First-principles data

Task: estimate the CCSD(T)//ωB97X-D3(BJ) result for the gas-phase dissociative electron attachment e⁻ + Se(NH2)(NEt2) → Se(NH2) + NEt2⁻ (remark: not checked against measurements).
Answer: thermochemical reaction threshold ΔE(0 K) 1.28 eV